* Ti2GaC MAX phase (space group P63/mmc): DFT (r2SCAN) rigidity modulus 119.2 GPa, modulus of elasticity 283 GPa